Computed values

gaseous SiH3(StBu)⁻, doublet, anion of: (tert-butanethiolato)silane
functional: ωB97X-D3(BJ)
remark: the ion is at best metastable
zero-point vibrational energy: 3.959 eV

amorphous ternary oxide containing indium and zinc in a mole ratio of 1 to 3, O atom (neighbours Zn at 1.97 Å (which has 5 O), In at 2.06 Å (3 O), In at 2.28 Å (6 O); 3.36 Å from the defect) at an O vacancy (charge +1; the missing O was bonded to 2 In and 2 Zn; nearest metals In at 1.8 Å, In at 2.3 Å, Zn at 2.5 Å, Zn at 2.9 Å and Zn at 2.9 Å)
functional: LAK on r²SCAN geometries
remark: not checked against measurements; a learned potential made the glass; it may ionize in a larger cell; this form is never the stable one in HSE06
¹⁷O isotropic hfcc: -48.0 MHz
smallest-magnitude principal component of the oxygen-17 hyperfine interaction: -33.9 MHz
¹⁷O HFC tensor principal value of intermediate magnitude: -34.4 MHz
¹⁷O hyperfine principal value (largest in magnitude): -75.7 MHz

O vacancy in a stack of orthorhombic Hf0.5Zr0.5O2 between W(001) electrodes, in o-Hf0.5Zr0.5O2, 9.0 Å from the electrode surface plane at interface 2, 1 Hf + 2 Zr site coordination, areal density 7.5×10¹³ cm⁻²
functional: LAK
remark: one site in one model; a lone defect's would differ; not checked against measurements
E_form (E_F = electrode Fermi level, μ referenced to molecular O2): 6.39 eV
energy cost of moving oxygen from this site to an interstitial site deep in the electrode (negative when favourable): 6.39 eV
O transfer energy from this site to the nearer interface (negative = favourable): 1.47 eV

perovskite-phase LaErO3, Pnma, stress-free, axes a_pc ≤ b_pc ≤ c_pc
functional: PBEsol on r²SCAN+rVV10 geometries
remark: this method missed its lab check
a-axis high-frequency permittivity ε_∞: 4.74
b-axis optical permittivity: 4.74
ε_∞ (E ∥ c): 4.51

non-crystalline In–Ga–Zn oxide with [In]:[Ga]:[Zn] = 5:1:6, O atom (bonded to 1 In and 3 Zn; 3.24 Å from the defect) at interstitial H (charge -1; as a hydroxyl; nearest metals In at 2.5 Å, In at 2.6 Å, Zn at 2.6 Å, Zn at 2.7 Å and In at 2.9 Å)
functional: HSE06 on r²SCAN geometries
remark: such values missed their lab check; a learned potential made the glass; it may ionize in a larger cell; metals trap two of the electrons, and in HSE06 such forms are almost never as stable as charge +1; includes a lasting rearrangement of the glass; the sign means little, as η is near 1
C_Q (e²qQ/h) of ¹⁷O: -1.96 MHz

bare Ir(111), intact adsorbed HCHO, coverage 0.98 per nm²
functional: r²SCAN on r²SCAN+rVV10 geometries
remark: at best metastable, as a reacted form is lower
Φ (with adsorbate): 5.32 eV

aqueous conversion of [Ta(SO3)(OH)3(H2O)] (distorted octahedral, singlet, ligand bound by 2 O) to [Ta(SO3)(OH)3(H2O)2] (octahedral, singlet, ligand bound by 1 O), balanced by liquid water; ligand, in any protonation state: sulfite
functional: ωB97M-V/SMD//B3LYP-D4 with no outer waters
remark: not checked against measurements
ΔG⦵ at 25 °C: 21.8 kJ mol⁻¹

monoclinic (P21/c) Hf0.5Zr0.5O2 with uncompensated vacancies on 1.56% of the O sites, stress-free, one quasi-random Hf16Zr16O63 cell
functional: DFT-LDA
remark: not checked against measurements
one third of the trace of the static dielectric tensor at fixed strain: 18.5
average ion-clamped dielectric constant ε_∞: 5.35
smallest eigenvalue of the static ε_r tensor at zero strain change: 15.0
middle eigenvalue of the static dielectric tensor at fixed strain: 19.3
highest principal component of the static clamped-strain permittivity: 21.4

the gas-phase dissociative electron attachment e⁻ + Li(Me-amd) → Li + Me-amd⁻, Me-amd: N,N'-dimethylacetamidinato
functional: CCSD(T)//ωB97X-D3(BJ)
remark: not checked against measurements
thermodynamic threshold energy at 0 K: 2.10 eV

GaSb [F-43m], interstitial sodium at a (110) antiphase domain boundary, charge state +1, relative to its most stable bulk site
functional: r²SCAN (VASP)
remark: not checked against measurements
site energy ΔE for 4-fold Sb coordination, 7.6 Å from the central plane of the planar defect: 0.305 eV

amorphous InGaZnO4, Zn atom (bonded to 5 O; 3.02 Å from the defect) at an O vacancy holding one H (charge +1; as H on metal; the missing O was bonded to 3 In and 1 Zn; nearest metals Zn at 1.8 Å, In at 2.2 Å, In at 2.3 Å, In at 2.5 Å and Zn at 3.0 Å)
functional: r2SCAN meta-GGA
remark: such values missed their lab check; a learned potential made the glass
electric quadrupole interaction constant C_Q(⁶⁷Zn): 17.6 MHz
EFG asymmetry parameter η: 0.73

HF2⁻-induced splitting of SiF3-OSiF3 (SiO2 model cluster) at its Si–O bond under aqueous conditions, 1 M etchant, 3 more waters treated explicitly, associative channel
functional: PBE0-D3(BJ)/SMD//B3LYP-D4
remark: this method missed its lab check; the change with temperature is unreliable; rough, as its top isn't a saddle; a lower path may exist
per-bond log10 TST rate (rate in s⁻¹) for 1 M etchant at T = 80 °C: 2.3

reaction W((CH3)3CN)2* → W((CH3)3CN)* + (CH3)3CN* on Si-terminated tetragonal WSi2(112)
functional: rev-vdW-DF2
remark: this method puts whole depositions too far uphill
surface reaction energy ΔE, each adsorbate in its own cell: -0.05 eV

RhSi [Pnma], Rh on Si's site paired with one Si vacancy
functional: PBEsol + transition-state theory with r²SCAN vibrations
remark: the same calculation in r2SCAN missed its lab check on diffusion in compounds; a lower path may exist
log10 of the defect diffusion coefficient along the b axis in cm²/s at 300 °C: -11.0

α-cristobalite SiO2(101) with 4.9 single silanols per nm², etch step (*O)3SiBr + H2O(g) → (*O)2SiBr(OH) + *OH (H2O breaking the Si-O back bond), 1.63 nm² cell
functional: HSE06-D3(BJ)//r²SCAN+rVV10 with a CCSD(T) cluster correction
remark: r2SCAN+rVV10 missed its lab check on barriers; a lower path may exist
activation energy E_a with respect to the adsorbed reactant state: 2.06 eV
transition-state energy relative to the separated reactants: 1.46 eV
E_a,rev: 0.35 eV

splitting of a free Sn(SiCl3)Cl3 molecule into neutral Sn(SiCl3)Cl2 and Cl fragments
functional: ωB97M-V//ωB97X-D3(BJ)
remark: not checked against measurements
BDE at 0 K: 3.64 eV